[r2SCAN+rVV10] NH3 adsorbed on TiN(111), with a full layer of F in the places of the next N, coverage 1.08 per nm², intact (remark: an idealized termination): shortest nonbonded N···Ti distance between adsorbate N and surface Ti = 3.50 Å, largest change in N–H bond distance upon adsorption = 0.001 Å